Computed values

HSE06 ΔSCF on r2SCAN+rVV10 geometries predicts that a surface Hf atom (bonded to 3 O and 3 F, and to N of the adsorbate; 2.6 Å below the adsorbate-free surface's top heavy atom) beside intact adsorbed HfCp(NMe2)3 on amorphous HfO2 with 6.7 F per nm² (coverage 0.84 per nm²) (remark: its lab check passed, but had no case like this; one small patch, and a learned potential made the glass; the surface is metastable, as it has a lower form; less sure for a transition metal in a compound) has a Hf 4f7/2 chemical shift referenced to the substrate's own Hf 4f7/2 line of 0.71 eV. HSE06 ΔSCF on r2SCAN+rVV10 geometries gives a Hf atom (in C6H18HfN3; bonded to 3 N, and to 3 O of the surface) of reacted Hf(NMe2)4 (split into C6H18HfN3 (on O and Ti) and C2H6N (on Ti)) on bare r-TiO2(110) (rutile phase) (coverage 0.87 × 10¹⁴ cm⁻²) (remark: not checked against measurements; other products may be lower; less sure for a transition metal in a compound) a ΔEb(Hf 4f7/2) with respect to Hf with 4 N nearest neighbors in gaseous Hf[N(CH3)2]4 of 1.90 eV. PBEsol ΔSCF on r2SCAN+rVV10 geometries gives a Hf atom (bonded to 4 Cl, and to 2 Pt of the surface) of intact adsorbed HfCl4 on bare Pt(111) (coverage 0.94 per nm²) (remark: not checked against measurements; less sure for a transition metal in a compound) a work-function-corrected Hf 4f7/2 binding energy shift vs. Hf with 4 bonded Cl neighbours in HfCl4 vapour (Φ of the adsorbate-free surface added) of -2.51 eV. r2SCAN ΔSCF on r2SCAN+rVV10 geometries gives a Hf atom (bonded to 4 N, and to 2 Pd of the surface) of intact adsorbed Hf(NMe2)4 on adsorbate-free Pd (111) facet (coverage 0.95 × 10¹⁴ cm⁻²) (remark: not checked against measurements; less sure for a transition metal in a compound) a ΔBE(Hf 4f7/2) + Φ(adsorbate-free surface), relative to Hf coordinated to 4 N in gaseous Hf(NMe2)4 of 0.25 eV, an initial-state part of the Hf 4f7/2 shift (relative to Hf bonded to 4 N in gaseous Hf(NMe2)4, after adding the adsorbate-free surface's work function) of 2.31 eV and a final-state (screening) part of the Hf 4f7/2 shift (relative to Hf bonded to 4 N in gaseous Hf(NMe2)4, after adding the adsorbate-free surface's work function) of -2.06 eV. PBEsol ΔSCF on r2SCAN+rVV10 geometries gives a Hf atom (in a molecule with no bond to the surface; bonded to 4 N) of intact adsorbed Hf(NEt2)4 on NH2/NH-terminated β-Si3N4(0001) with 6.0 NH2 nm⁻² and 6.0 NH nm⁻² (coverage 0.67 × 10¹⁴ cm⁻²) (remark: not checked against measurements; less sure for a transition metal in a compound) a core-level Hf 4f7/2 binding-energy shift (relative to Hf bonded to 4 N in gaseous Hf(NEt2)4) of -0.60 eV. RPBE ΔSCF on r2SCAN+rVV10 geometries predicts that a Hf atom (in C13H17HfO; bonded to O and 10 C, and to O of the surface) of reacted Hf(MeCp)2Me(OMe) (split into C13H17HfO (on O) and CH3 (on Ru)) on O-precovered Ru(0001) (0.25 ML, hcp sites, 2×2) (coverage 0.57 × 10¹⁴ cm⁻²) (remark: not checked against measurements; other products may be lower; less sure for a transition metal in a compound) has a core-level Hf 4f7/2 binding-energy shift (relative to Hf bonded to O and 11 C in gaseous Hf(MeCp)2Me(OMe), after adding the adsorbate-free surface's work function) of 0.36 eV. r2SCAN ΔSCF on r2SCAN+rVV10 geometries predicts that a Hf atom (bonded to 4 Cl, and to O of the surface) of intact adsorbed HfCl4 on bare hexagonal La2O3(0001) (coverage 0.83 per nm²) (remark: not checked against measurements; a little less sure, as it converged slowly; less sure for a transition metal in a compound) has a ΔEB(Hf 4f7/2) relative to Hf bound to 4 Cl in HfCl4(g) of -2.68 eV and a final-state contribution to the Hf 4f7/2 core-level shift relative to Hf bonded to 4 Cl in gas-phase HfCl4 of -1.11 eV. PBEsol ΔSCF on r2SCAN+rVV10 geometries gives a Hf atom (bonded to 3 N and C, and to 3 Co and Si of the surface) of intact adsorbed HfCp(NMe2)3 on adsorbate-free (111) surface of CoSi2 with Si/Co/Si as its top three atomic layers (coverage 0.91 × 10¹⁴ cm⁻²) (remark: not checked against measurements; partly dissociated, with a bond stretched by over 18%; less sure for a transition metal in a compound) a core-level Hf 4f7/2 binding-energy shift (relative to Hf bonded to 3 N and 5 C in gaseous HfCp(NMe2)3, after adding the adsorbate-free surface's work function) of 0.76 eV.